Computed values

With rev-vdW-DF2//r2SCAN+rVV10, we obtain for fluorinated m-HfO2(-111) (18.3 F/nm²) with adsorbed PCl3 (coverage 0.76 × 10¹⁴ cm⁻², molecular state) (remark: not checked against measurements; the surface is metastable, as it has a lower form) an E_ads (negative for stable adsorption) of -0.35 eV.